Relaxed structures from a DFT study of N on Si's site at the Si core of the basal 30° Shockley partial in SiC (P63mc)

They can include metastable forms and reference structures, such as a clean host or a free molecule. Learned potentials proposed many of the starting structures, and made any amorphous part.

The defect in the dipole's cell (C448NSi447, charge +1), relaxed in r2SCAN:
896
Lattice="19.1785 -20.1684 -0.681 18.2296 20.1684 0.7312 0 0 12.3107" pbc="T T T"
Si 11.869 0.264 0.047
Si 20.821 -2.198 0.134
C 15.398 -0.331 0.088
C 17.254 -17.954 0.191
Si 20.83 -17.332 0.195
C 20.884 -15.441 0.249
C 20.899 -5.35 0.243
Si 19.107 -4.728 0.23
C 19.056 -2.832 0.159
C 24.441 -2.787 0.185
Si 15.493 -2.22 0.194
Si 26.218 -2.129 0.202
C 15.548 -15.434 0.285
Si 19.112 -14.807 0.26
C 19.139 -12.913 0.291
C 24.501 -12.926 0.314
Si 15.587 -12.288 0.325
Si 20.925 -12.288 0.291
C 15.59 -10.407 0.325
C 20.932 -10.396 0.303
Si 17.369 -9.772 0.302
Si 22.714 -9.761 0.324
C 17.361 -7.88 0.285
C 22.707 -7.858 0.318
Si 15.581 -7.264 0.299
Si 20.919 -7.242 0.284
C 15.562 -5.378 0.272
Si 13.782 -4.758 0.312
Si 24.477 -4.69 0.278
C 13.744 -2.865 0.276
Si 10.25 -2.32 0.337
C 13.806 -12.91 0.364
C 10.257 -10.404 0.427
C 26.288 -10.402 0.384
Si 12.035 -9.781 0.376
C 12.032 -7.9 0.357
Si 10.253 -7.29 0.417
Si 26.285 -7.211 0.392
C 10.249 -5.418 0.421
C 26.282 -5.295 0.359
Si 28.071 -9.768 0.451
C 28.067 -7.854 0.477
Si 8.479 -4.787 0.496
Si 29.893 -4.698 0.541
C 8.486 -2.909 0.535
C 31.67 -5.346 0.596
C 29.931 -2.794 0.6
Si 8.666 0.247 0.592
C 3.218 -2.845 0.665
Si 4.997 -2.222 0.65
Si 31.735 -2.176 0.688
C 5.07 -0.328 0.748
C 31.837 -0.252 0.838
Si 3.321 0.312 0.777
Si 35.412 0.324 0.837
Si 30.079 0.363 0.91
C 3.42 2.203 0.873
Si 7.049 2.787 0.938
C 8.847 2.114 0.989
C 30.012 2.34 1.041
Si 33.726 2.85 0.96
C 7.089 4.685 0.996
Si 5.302 5.338 0.964
Si 7.112 7.861 1.041
N 28.486 3.003 1.131
Si 10.698 5.296 1.123
Si 32.021 5.376 1.07
C 10.69 7.212 1.124
C 28.491 4.614 1.158
Si 26.707 5.374 1.241
C 26.729 7.257 1.231
Si 12.473 7.853 1.206
Si 28.487 7.896 1.171
C 12.465 9.755 1.216
Si 24.927 10.394 1.228
C 24.929 12.275 1.223
Si 12.472 12.924 1.248
C 24.992 2.262 1.319
C 12.499 4.683 1.259
C 23.182 4.755 1.323
Si 16.078 5.35 1.328
Si 21.401 5.376 1.344
C 16.054 7.246 1.284
C 21.385 7.265 1.31
Si 17.828 7.877 1.305
Si 23.153 7.899 1.285
C 17.818 9.766 1.293
C 23.15 9.775 1.266
Si 14.248 10.39 1.262
Si 19.596 10.4 1.293
C 14.252 12.293 1.282
C 19.603 12.293 1.3
Si 17.826 12.916 1.308
Si 23.158 12.907 1.27
C 17.85 14.807 1.339
C 23.174 14.79 1.301
Si 16.079 15.441 1.338
Si 21.409 15.431 1.337
Si 25.071 0.366 1.443
C 14.344 2.189 1.423
C 19.712 2.217 1.429
Si 12.525 2.785 1.355
Si 17.921 2.837 1.428
Si 23.216 2.871 1.375
C 17.869 4.726 1.359
C 16.127 17.339 1.399
Si 17.919 17.965 1.417
C 23.35 -0.291 1.529
Si 19.81 0.321 1.536
C 17.993 19.862 1.495
C 18.064 -0.321 1.576
Si 14.454 0.298 1.601
C 19.922 -17.958 1.719
Si 18.159 -17.327 1.737
C 16.396 -2.847 1.732
C 21.736 -2.818 1.695
Si 18.152 -2.21 1.686
Si 23.505 -2.177 1.69
C 12.665 -0.353 1.695
C 18.211 -15.439 1.793
Si 16.446 -14.803 1.824
Si 21.791 -14.814 1.797
C 21.817 -12.915 1.828
Si 18.252 -12.289 1.835
C 18.259 -10.401 1.84
Si 20.039 -9.766 1.838
C 14.692 -7.886 1.847
C 20.031 -7.87 1.825
Si 18.248 -7.252 1.816
C 18.227 -5.364 1.78
C 23.585 -5.327 1.82
Si 16.442 -4.74 1.792
Si 21.784 -4.715 1.776
C 27.209 -2.714 1.818
Si 12.829 -2.235 1.808
C 16.469 -12.913 1.855
Si 12.92 -12.289 1.91
Si 23.606 -12.293 1.851
C 12.922 -10.412 1.906
C 23.609 -10.395 1.869
Si 14.7 -9.777 1.867
Si 25.394 -9.759 1.914
C 25.388 -7.845 1.92
Si 12.912 -7.269 1.883
Si 23.599 -7.227 1.861
C 12.894 -5.383 1.867
Si 11.114 -4.761 1.944
Si 27.191 -4.654 1.904
Si 9.365 -9.782 1.974
C 9.363 -7.907 1.962
Si 7.59 -7.279 2.021
Si 28.966 -7.224 2.033
C 7.598 -5.404 2.045
C 11.068 -2.835 1.951
C 28.976 -5.314 2.05
Si 5.838 -4.751 2.105
Si 7.664 -2.26 2.117
Si 29.049 -2.166 2.145
Si 32.578 -4.717 2.156
C 5.875 -2.858 2.163
C 32.623 -2.812 2.221
Si 2.345 -2.208 2.215
C 7.824 -0.368 2.195
Si 34.426 -2.196 2.264
C 2.414 -0.313 2.293
Si 0.661 0.32 2.315
Si 6.023 0.287 2.277
Si 27.658 0.568 2.332
C 34.503 -0.299 2.362
Si 32.744 0.335 2.401
C 6.122 2.174 2.444
Si 4.341 2.82 2.429
C 29.27 -0.296 2.461
C 32.797 2.224 2.475
C 27.71 2.43 2.541
C 4.392 4.713 2.487
Si 9.781 2.726 2.62
Si 31.047 2.885 2.574
C 9.791 4.645 2.626
C 31.126 4.754 2.618
Si 8 5.309 2.559
C 8.008 7.222 2.585
Si 29.37 5.369 2.693
C 29.365 7.253 2.684
Si 9.793 7.849 2.653
C 9.787 9.756 2.68
Si 11.569 10.393 2.746
Si 25.868 2.936 2.79
C 25.827 4.791 2.799
Si 13.396 5.329 2.8
Si 24.048 5.4 2.845
C 13.376 7.231 2.761
C 24.046 7.28 2.82
Si 15.155 7.866 2.811
Si 20.493 7.886 2.847
Si 25.822 7.89 2.776
C 15.144 9.76 2.807
C 20.486 9.771 2.83
C 25.819 9.763 2.754
Si 16.925 10.395 2.829
Si 22.261 10.403 2.81
C 11.569 12.302 2.772
C 16.931 12.293 2.842
C 22.267 12.29 2.811
Si 15.151 12.917 2.83
Si 20.494 12.915 2.839
C 11.608 2.135 2.897
C 22.361 2.232 2.932
C 15.194 4.713 2.868
C 20.53 4.737 2.895
Si 18.746 5.362 2.891
C 18.723 7.256 2.851
C 15.175 14.813 2.861
C 20.515 14.802 2.87
Si 18.748 15.437 2.887
C 18.792 17.331 2.945
C 26.076 -0.211 2.988
Si 22.448 0.338 3.049
C 17.043 2.206 2.977
Si 15.242 2.823 2.951
Si 20.578 2.849 2.955
C 15.407 -0.335 3.132
C 20.705 -0.309 3.094
Si 17.153 0.31 3.09
C 19.054 -2.833 3.239
Si 20.818 -2.198 3.214
C 17.249 -17.955 3.26
Si 20.831 -17.333 3.27
C 20.884 -15.442 3.326
Si 19.112 -14.808 3.336
C 15.563 -5.378 3.346
C 20.898 -5.351 3.321
Si 19.106 -4.728 3.308
C 13.744 -2.869 3.333
C 24.459 -2.773 3.262
Si 15.493 -2.223 3.258
Si 26.248 -2.107 3.283
Si 11.793 0.254 3.296
C 15.546 -15.434 3.361
C 13.802 -12.905 3.441
C 19.139 -12.913 3.368
C 24.498 -12.923 3.392
Si 15.584 -12.287 3.401
Si 20.925 -12.289 3.369
C 15.591 -10.405 3.4
C 20.931 -10.397 3.38
Si 17.369 -9.772 3.379
Si 22.714 -9.762 3.401
C 12.033 -7.899 3.433
C 17.362 -7.88 3.361
C 22.706 -7.859 3.395
Si 15.582 -7.263 3.376
Si 20.918 -7.243 3.362
C 26.285 -5.296 3.435
Si 13.783 -4.76 3.384
Si 24.484 -4.684 3.356
C 10.259 -10.405 3.501
C 26.288 -10.402 3.462
Si 12.036 -9.78 3.451
Si 28.071 -9.768 3.528
Si 10.253 -7.29 3.485
Si 26.286 -7.211 3.469
C 10.248 -5.42 3.492
C 28.067 -7.853 3.554
Si 8.476 -4.793 3.584
Si 29.894 -4.701 3.626
C 8.474 -2.92 3.646
Si 10.229 -2.318 3.598
C 31.673 -5.347 3.673
C 3.218 -2.844 3.737
C 29.935 -2.802 3.693
Si 4.998 -2.222 3.719
Si 31.747 -2.188 3.775
C 5.079 -0.327 3.792
Si 3.325 0.312 3.834
Si 8.593 0.261 3.841
C 31.855 -0.292 3.935
Si 35.414 0.322 3.913
C 3.422 2.202 3.947
Si 30.104 0.347 4.011
Si 7.034 2.802 4.023
Si 33.719 2.849 4.032
Si 5.298 5.343 4.043
C 8.811 2.138 4.086
C 30.205 2.238 4.113
C 7.081 4.695 4.075
Si 7.111 7.86 4.118
C 10.218 -0.508 4.16
Si 28.5 2.944 4.186
C 28.486 4.801 4.245
Si 10.7 5.296 4.197
Si 32.019 5.379 4.153
C 10.691 7.212 4.2
Si 28.485 7.891 4.246
C 12.504 4.688 4.33
Si 26.71 5.415 4.322
C 26.709 7.287 4.311
Si 12.474 7.852 4.283
C 12.465 9.754 4.294
C 23.151 9.775 4.342
Si 14.249 10.39 4.339
Si 24.928 10.395 4.302
C 24.93 12.276 4.298
Si 12.473 12.924 4.325
Si 23.159 12.908 4.345
C 25.031 2.267 4.371
Si 12.539 2.795 4.426
Si 23.237 2.87 4.439
C 17.867 4.725 4.438
C 23.187 4.755 4.399
Si 16.077 5.348 4.407
Si 21.405 5.375 4.42
C 16.053 7.245 4.362
C 21.386 7.265 4.387
Si 17.828 7.876 4.383
Si 23.154 7.898 4.362
C 17.818 9.766 4.37
Si 19.596 10.4 4.371
C 14.253 12.292 4.359
C 19.603 12.293 4.378
Si 17.827 12.916 4.386
C 17.851 14.806 4.417
C 23.174 14.79 4.373
Si 16.08 15.44 4.415
Si 21.409 15.431 4.412
Si 25.121 0.376 4.5
C 14.361 2.19 4.496
C 19.71 2.216 4.509
Si 17.919 2.835 4.507
C 16.127 17.337 4.475
Si 17.919 17.965 4.493
C 23.374 -0.282 4.586
Si 19.8 0.32 4.616
C 17.994 19.861 4.572
C 18.046 -0.32 4.656
Si 14.539 0.297 4.663
C 19.924 -17.96 4.794
Si 18.158 -17.329 4.813
C 16.386 -2.843 4.811
C 21.74 -2.816 4.769
Si 18.145 -2.209 4.764
Si 23.511 -2.17 4.763
C 12.849 -0.368 4.751
C 18.211 -15.44 4.869
Si 16.445 -14.805 4.901
Si 21.787 -14.811 4.875
C 16.467 -12.913 4.932
C 21.815 -12.913 4.906
Si 18.251 -12.289 4.912
Si 23.605 -12.293 4.929
C 18.258 -10.401 4.917
C 23.609 -10.395 4.947
Si 14.707 -9.777 4.945
Si 20.038 -9.767 4.916
C 14.705 -7.896 4.925
C 20.029 -7.87 4.902
Si 18.246 -7.252 4.894
Si 23.599 -7.228 4.936
C 12.928 -5.422 4.944
C 18.223 -5.363 4.858
C 23.586 -5.33 4.892
Si 16.437 -4.738 4.871
Si 21.786 -4.714 4.851
C 27.201 -2.727 4.897
Si 12.875 -2.263 4.881
Si 12.923 -12.274 4.991
C 12.928 -10.4 4.984
Si 25.394 -9.759 4.991
C 9.366 -7.898 5.039
C 25.389 -7.845 4.997
Si 12.93 -7.288 4.961
Si 11.154 -4.84 5.018
Si 27.19 -4.658 4.982
C 11.168 -3.011 5.02
Si 9.367 -9.777 5.051
Si 7.589 -7.282 5.1
Si 28.966 -7.226 5.112
C 7.59 -5.409 5.125
C 28.974 -5.32 5.129
Si 5.828 -4.757 5.183
Si 32.583 -4.724 5.236
C 5.842 -2.871 5.243
Si 7.601 -2.253 5.199
Si 29.024 -2.151 5.224
C 32.635 -2.827 5.302
Si 2.352 -2.209 5.293
Si 34.433 -2.202 5.342
C 7.613 -0.359 5.296
C 2.432 -0.313 5.369
C 34.523 -0.306 5.44
Si 0.669 0.317 5.392
Si 5.926 0.303 5.368
C 29.162 -0.264 5.517
Si 32.773 0.329 5.472
C 6.098 2.188 5.525
Si 4.33 2.832 5.509
C 32.842 2.219 5.572
Si 31.097 2.863 5.646
C 4.385 4.721 5.565
Si 8.002 5.31 5.636
C 27.596 2.367 5.738
Si 9.799 2.74 5.687
C 9.797 4.652 5.702
C 31.125 4.749 5.692
C 8.008 7.223 5.663
Si 9.793 7.848 5.731
Si 29.374 5.418 5.767
C 13.375 7.229 5.839
C 29.376 7.29 5.776
C 9.787 9.756 5.757
C 25.818 9.775 5.835
Si 11.57 10.392 5.823
C 11.57 12.302 5.849
C 10.244 -0.517 5.9
Si 25.845 2.932 5.894
C 15.192 4.712 5.949
C 25.824 4.796 5.877
Si 13.394 5.325 5.881
Si 24.051 5.402 5.923
C 18.724 7.255 5.928
C 24.043 7.283 5.899
Si 15.154 7.865 5.889
Si 20.495 7.885 5.924
Si 25.816 7.903 5.855
C 15.144 9.759 5.884
C 20.488 9.77 5.908
Si 16.926 10.394 5.907
Si 22.263 10.403 5.887
C 16.932 12.291 5.92
C 22.269 12.291 5.888
Si 15.153 12.915 5.908
Si 20.496 12.916 5.917
C 15.179 14.808 5.939
C 20.517 14.803 5.947
C 25.954 -0.284 6.048
C 11.639 2.153 5.956
C 22.379 2.232 6.005
Si 15.239 2.822 6.032
Si 20.589 2.848 6.029
C 20.534 4.736 5.971
Si 18.749 5.361 5.968
Si 18.749 15.437 5.965
C 18.795 17.332 6.022
Si 22.464 0.337 6.115
Si 27.594 0.555 6.138
C 17.042 2.206 6.06
C 15.399 -0.331 6.243
C 20.715 -0.309 6.166
Si 11.869 0.264 6.202
Si 17.149 0.311 6.188
C 17.264 -17.958 6.346
Si 20.828 -17.332 6.35
C 19.056 -2.832 6.314
C 24.436 -2.798 6.34
Si 15.493 -2.22 6.349
Si 20.821 -2.198 6.288
C 15.549 -15.435 6.44
C 20.883 -15.442 6.404
Si 19.111 -14.809 6.415
C 19.138 -12.914 6.446
Si 20.924 -12.289 6.447
C 17.362 -7.879 6.44
Si 20.919 -7.243 6.439
C 15.563 -5.376 6.427
C 20.899 -5.351 6.397
Si 19.107 -4.728 6.384
Si 24.475 -4.696 6.434
C 13.744 -2.864 6.431
Si 26.211 -2.139 6.353
C 13.804 -12.905 6.519
C 24.5 -12.926 6.469
Si 15.585 -12.287 6.48
C 15.592 -10.405 6.48
C 20.931 -10.397 6.458
C 26.287 -10.402 6.54
Si 12.037 -9.775 6.531
Si 17.369 -9.771 6.458
Si 22.714 -9.761 6.479
C 12.033 -7.896 6.512
C 22.707 -7.859 6.472
Si 15.583 -7.261 6.454
Si 26.285 -7.212 6.547
C 26.282 -5.297 6.513
Si 13.782 -4.757 6.467
Si 10.25 -2.32 6.493
C 10.258 -10.396 6.582
Si 28.071 -9.769 6.606
C 28.067 -7.855 6.632
Si 10.253 -7.289 6.573
C 10.249 -5.418 6.577
Si 8.479 -4.787 6.651
Si 29.896 -4.701 6.698
C 8.486 -2.909 6.691
Si 8.666 0.247 6.747
C 31.673 -5.35 6.752
C 3.217 -2.845 6.821
C 29.94 -2.802 6.759
Si 4.996 -2.222 6.805
Si 31.754 -2.194 6.845
C 5.069 -0.328 6.904
Si 3.321 0.312 6.932
C 31.879 -0.298 6.992
Si 35.418 0.32 6.993
C 3.418 2.203 7.028
Si 30.145 0.339 7.066
C 8.846 2.114 7.145
Si 7.048 2.787 7.093
Si 33.738 2.846 7.116
Si 5.302 5.338 7.12
C 30.2 2.237 7.182
C 7.089 4.685 7.151
Si 32.019 5.376 7.224
Si 7.111 7.86 7.196
Si 28.484 2.961 7.295
C 28.487 4.817 7.317
Si 10.698 5.296 7.278
C 10.69 7.212 7.279
Si 28.487 7.904 7.327
C 12.499 4.683 7.414
Si 26.71 5.421 7.396
C 16.055 7.246 7.44
C 26.709 7.294 7.387
Si 12.473 7.853 7.362
Si 23.153 7.898 7.44
C 12.465 9.754 7.371
C 17.819 9.765 7.448
C 23.151 9.775 7.421
Si 14.249 10.389 7.417
Si 19.597 10.399 7.448
Si 24.927 10.398 7.383
C 14.253 12.292 7.437
C 24.93 12.277 7.378
Si 12.473 12.922 7.403
Si 23.159 12.908 7.425
C 25.016 2.253 7.473
Si 12.525 2.785 7.51
Si 23.236 2.867 7.529
C 17.871 4.726 7.515
C 23.188 4.753 7.478
Si 16.08 5.349 7.484
Si 21.407 5.373 7.499
C 21.386 7.264 7.466
Si 17.829 7.876 7.46
C 19.604 12.292 7.455
Si 17.828 12.915 7.464
C 17.852 14.805 7.494
C 23.173 14.79 7.456
Si 16.081 15.438 7.494
Si 21.409 15.431 7.492
Si 25.078 0.351 7.593
C 14.344 2.189 7.579
C 19.722 2.216 7.586
Si 17.926 2.837 7.584
C 16.129 17.335 7.555
Si 17.92 17.964 7.572
C 18.066 -0.321 7.731
C 23.349 -0.296 7.682
Si 19.814 0.321 7.692
C 17.998 19.859 7.65
Si 18.153 -2.21 7.842
Si 23.503 -2.182 7.844
Si 14.454 0.297 7.756
C 19.922 -17.959 7.877
Si 18.159 -17.328 7.896
C 18.211 -15.44 7.949
C 18.227 -5.364 7.936
Si 16.442 -4.739 7.948
Si 21.783 -4.717 7.931
C 16.397 -2.846 7.888
C 21.733 -2.821 7.85
C 12.665 -0.353 7.85
Si 16.446 -14.805 7.978
Si 21.79 -14.815 7.952
C 16.468 -12.914 8.01
C 21.817 -12.915 7.983
Si 18.251 -12.289 7.99
Si 23.606 -12.293 8.006
C 18.259 -10.401 7.995
C 23.609 -10.395 8.024
Si 14.703 -9.772 8.022
Si 20.039 -9.767 7.994
C 14.694 -7.883 8.002
C 20.031 -7.87 7.98
Si 12.913 -7.268 8.039
Si 18.248 -7.252 7.972
Si 23.598 -7.23 8.016
C 12.894 -5.382 8.023
C 23.583 -5.333 7.974
C 27.208 -2.721 7.971
Si 12.829 -2.235 7.963
Si 12.923 -12.275 8.068
C 12.927 -10.401 8.062
Si 9.366 -9.781 8.132
Si 25.393 -9.76 8.069
C 9.364 -7.906 8.118
C 25.388 -7.846 8.075
Si 11.113 -4.761 8.099
Si 27.192 -4.657 8.058
C 11.068 -2.835 8.106
Si 7.59 -7.28 8.178
Si 28.966 -7.225 8.189
C 7.598 -5.405 8.201
C 28.976 -5.317 8.206
Si 5.838 -4.751 8.26
Si 32.581 -4.723 8.315
C 5.875 -2.858 8.319
Si 7.664 -2.26 8.272
Si 29.051 -2.163 8.297
C 32.63 -2.824 8.383
Si 2.345 -2.209 8.371
Si 34.43 -2.201 8.421
C 7.824 -0.368 8.351
C 2.414 -0.313 8.449
Si 6.023 0.287 8.432
C 34.516 -0.305 8.521
Si 0.662 0.319 8.472
Si 27.637 0.55 8.507
C 29.272 -0.294 8.607
Si 32.761 0.328 8.556
C 6.122 2.174 8.6
Si 4.34 2.82 8.585
C 4.392 4.713 8.643
C 32.84 2.219 8.651
Si 31.094 2.863 8.717
Si 8 5.309 8.715
C 8.008 7.222 8.74
Si 9.78 2.726 8.775
C 9.791 4.645 8.781
C 31.123 4.748 8.768
Si 29.372 5.417 8.842
Si 9.793 7.849 8.808
C 9.787 9.756 8.835
C 27.628 2.362 8.903
C 13.377 7.231 8.916
C 29.376 7.29 8.859
Si 25.816 7.903 8.931
C 25.817 9.773 8.915
Si 11.57 10.392 8.901
C 11.57 12.302 8.928
Si 25.864 2.921 8.987
C 15.194 4.713 9.023
C 25.83 4.789 8.953
Si 13.397 5.329 8.955
Si 18.749 5.36 9.047
Si 24.056 5.399 9.001
C 18.724 7.255 9.007
C 24.045 7.281 8.977
Si 15.155 7.866 8.966
Si 20.495 7.885 9.002
C 15.145 9.759 8.962
C 20.487 9.77 8.986
Si 16.926 10.394 8.984
Si 22.262 10.403 8.965
C 16.932 12.292 8.998
C 22.268 12.289 8.967
Si 15.153 12.915 8.986
Si 20.495 12.915 8.995
C 15.177 14.809 9.018
C 20.516 14.802 9.025
Si 18.748 15.436 9.043
C 26.059 -0.248 9.147
C 11.608 2.135 9.052
C 17.044 2.206 9.131
C 22.384 2.231 9.095
Si 15.242 2.823 9.106
Si 20.591 2.848 9.113
C 20.534 4.735 9.05
C 18.792 17.331 9.101
Si 17.154 0.31 9.245
Si 22.456 0.336 9.204
C 15.408 -0.335 9.288
C 20.709 -0.309 9.25
C 17.253 -17.955 9.429
Si 20.832 -17.333 9.427
C 19.055 -2.832 9.395
C 24.451 -2.786 9.416
Si 15.494 -2.223 9.414
Si 20.818 -2.198 9.369
Si 26.236 -2.121 9.434
C 15.548 -15.433 9.518
C 20.885 -15.442 9.482
Si 19.112 -14.808 9.492
C 19.139 -12.913 9.523
C 24.498 -12.923 9.547
Si 20.925 -12.289 9.524
C 20.931 -10.397 9.536
Si 17.369 -9.771 9.535
C 17.362 -7.88 9.516
Si 15.582 -7.263 9.532
Si 20.919 -7.243 9.518
C 15.564 -5.378 9.502
C 20.898 -5.351 9.477
Si 13.783 -4.76 9.54
Si 19.106 -4.728 9.464
Si 24.48 -4.69 9.51
C 13.745 -2.869 9.488
Si 11.793 0.254 9.451
C 13.803 -12.905 9.597
Si 15.585 -12.287 9.556
C 15.591 -10.405 9.555
C 26.287 -10.402 9.617
Si 12.036 -9.78 9.607
Si 22.714 -9.762 9.557
C 12.033 -7.899 9.59
C 22.706 -7.86 9.551
Si 10.253 -7.29 9.642
Si 26.286 -7.212 9.624
C 10.248 -5.42 9.648
C 26.284 -5.297 9.59
C 10.259 -10.404 9.664
Si 28.071 -9.768 9.684
C 28.067 -7.854 9.709
Si 8.476 -4.793 9.74
C 31.671 -5.347 9.831
Si 29.893 -4.701 9.78
C 8.474 -2.92 9.801
C 29.933 -2.801 9.848
Si 10.229 -2.318 9.753
C 3.218 -2.844 9.893
Si 4.998 -2.222 9.875
Si 31.746 -2.187 9.928
C 5.079 -0.327 9.948
Si 3.325 0.312 9.99
Si 8.593 0.261 9.996
C 31.854 -0.29 10.087
Si 35.414 0.322 10.073
C 3.423 2.202 10.103
Si 30.102 0.352 10.153
C 8.811 2.138 10.241
Si 7.034 2.802 10.178
Si 33.724 2.85 10.197
C 7.081 4.695 10.231
Si 5.298 5.343 10.198
C 10.218 -0.508 10.315
C 30.207 2.242 10.264
Si 32.021 5.379 10.295
Si 7.111 7.86 10.273
Si 28.501 2.947 10.425
C 28.485 4.803 10.394
Si 10.7 5.296 10.352
C 10.691 7.212 10.356
Si 12.474 7.852 10.439
Si 28.485 7.892 10.409
C 12.465 9.754 10.449
C 12.504 4.688 10.485
Si 26.709 5.416 10.471
C 16.054 7.245 10.518
C 21.387 7.264 10.544
C 26.708 7.288 10.463
Si 17.828 7.876 10.538
Si 23.154 7.898 10.518
C 17.818 9.765 10.526
C 23.151 9.775 10.499
Si 14.249 10.39 10.495
Si 19.596 10.4 10.526
Si 24.928 10.395 10.462
C 14.253 12.292 10.515
C 19.603 12.293 10.533
C 24.93 12.276 10.457
Si 12.472 12.923 10.481
Si 17.827 12.916 10.542
Si 23.159 12.908 10.501
C 23.174 14.79 10.529
C 25.057 2.265 10.573
Si 12.539 2.795 10.581
Si 23.249 2.869 10.616
C 17.868 4.725 10.593
C 23.19 4.753 10.557
Si 16.078 5.348 10.562
Si 21.407 5.373 10.576
C 17.851 14.806 10.573
Si 16.08 15.439 10.572
Si 21.41 15.431 10.567
C 16.128 17.336 10.634
C 23.377 -0.283 10.746
Si 25.127 0.372 10.657
C 14.36 2.19 10.65
C 19.712 2.215 10.663
Si 17.919 2.835 10.661
Si 17.919 17.965 10.651
C 17.994 19.861 10.731
C 18.047 -0.32 10.812
Si 14.539 0.297 10.818
Si 19.802 0.32 10.771
C 21.74 -2.816 10.926
Si 18.146 -2.209 10.92
Si 23.51 -2.171 10.916
C 12.849 -0.368 10.907
C 19.925 -17.959 10.953
Si 18.16 -17.328 10.973
C 18.212 -15.439 11.026
Si 21.788 -14.811 11.031
Si 18.246 -7.252 11.05
C 18.224 -5.363 11.014
Si 16.437 -4.738 11.027
Si 21.786 -4.714 11.007
C 16.386 -2.843 10.967
Si 12.875 -2.262 11.037
Si 16.446 -14.803 11.057
C 16.468 -12.912 11.087
C 21.816 -12.913 11.062
Si 12.921 -12.288 11.149
Si 18.252 -12.289 11.067
Si 23.606 -12.293 11.084
C 12.923 -10.41 11.14
C 18.258 -10.401 11.073
C 23.609 -10.394 11.103
Si 14.705 -9.782 11.1
Si 20.038 -9.767 11.072
Si 25.394 -9.759 11.147
C 14.703 -7.899 11.08
C 20.03 -7.87 11.058
Si 12.929 -7.289 11.116
Si 23.599 -7.228 11.093
C 12.928 -5.423 11.1
C 23.585 -5.33 11.05
Si 27.188 -4.658 11.137
C 27.195 -2.725 11.053
Si 9.366 -9.777 11.209
C 9.365 -7.899 11.196
C 25.389 -7.845 11.153
Si 11.154 -4.84 11.173
C 11.168 -3.011 11.176
Si 7.589 -7.281 11.257
Si 28.965 -7.226 11.267
C 7.59 -5.409 11.281
C 28.972 -5.319 11.284
Si 5.828 -4.757 11.339
Si 32.58 -4.719 11.393
C 5.842 -2.871 11.398
Si 7.601 -2.252 11.354
Si 2.353 -2.208 11.449
Si 29.015 -2.15 11.372
C 32.628 -2.816 11.462
Si 34.428 -2.197 11.499
C 7.613 -0.359 11.451
C 2.432 -0.313 11.525
Si 0.67 0.318 11.549
Si 5.927 0.303 11.524
C 34.51 -0.3 11.599
Si 32.757 0.339 11.627
C 29.148 -0.255 11.658
C 6.098 2.188 11.68
C 32.81 2.227 11.745
Si 4.331 2.832 11.665
C 4.386 4.721 11.721
Si 9.799 2.74 11.843
Si 31.058 2.888 11.791
C 31.129 4.756 11.842
Si 8.002 5.31 11.792
C 8.008 7.223 11.818
C 9.797 4.652 11.858
Si 29.373 5.375 11.915
C 29.366 7.256 11.949
Si 9.793 7.848 11.886
C 9.787 9.756 11.913
C 25.819 4.8 12.032
Si 13.394 5.325 12.036
C 13.375 7.229 11.995
Si 15.154 7.865 12.044
Si 25.822 7.891 12.01
C 15.144 9.759 12.04
C 25.82 9.766 11.995
Si 11.569 10.392 11.979
Si 22.262 10.403 12.043
C 11.569 12.302 12.005
C 22.268 12.291 12.044
C 10.244 -0.517 12.055
C 11.639 2.153 12.111
C 27.694 2.455 12.129
Si 25.862 2.948 12.102
C 15.192 4.712 12.104
C 20.532 4.736 12.127
Si 18.747 5.361 12.123
Si 24.046 5.405 12.08
C 18.723 7.255 12.084
C 24.045 7.283 12.056
Si 20.494 7.886 12.08
C 20.487 9.771 12.063
Si 16.925 10.395 12.062
C 16.931 12.292 12.075
Si 15.152 12.917 12.063
Si 20.495 12.916 12.072
C 15.176 14.811 12.095
C 20.517 14.803 12.103
Si 18.749 15.437 12.121
C 25.965 -0.255 12.215
C 17.04 2.206 12.213
C 22.369 2.232 12.164
Si 15.238 2.822 12.187
Si 20.582 2.848 12.185
C 18.795 17.333 12.179
C 20.714 -0.309 12.322
Si 17.148 0.311 12.343
Si 22.462 0.337 12.27
Si 27.609 0.578 12.306
